Calculated properties

When MnHfTa2O6 in Imm2 is calculated with r²SCAN+U (remark: the magnetic order is undecided), the maximum magnetic moment on an individual atom is 4.31 μ_B, the μ0M is 0.49 T and the energy gain of the FM state over the most stable alternative spin configuration is 0.0 meV per magnetic atom.
When YFe4B8 in Fmmm is calculated with r²SCAN, the maximum magnetic moment on an individual atom is 1.19 μ_B, the μ0M is 0.00 T, the modulus of the electron spin polarization P(EF) is 0.0 % and the energy gain of the FM state over the most stable alternative spin configuration is -151 meV per magnetic atom.
When ScTi2Al in I4/mmm is calculated with PBE, the maximum magnetic moment on an individual atom is 0.22 μ_B, the μ0M is 0.10 T, the modulus of the electron spin polarization P(EF) is 6 % and the energy gain of the FM state over the most stable alternative spin configuration is 2 meV per magnetic atom.
When TbAcFe2O6 in Pmc21 is calculated with r²SCAN+U (remark: 4f moments left out), the maximum magnetic moment on an individual atom is 3.89 μ_B, the μ0M is 0.00 T and the energy gain of the FM state over the most stable alternative spin configuration is -229 meV per magnetic atom.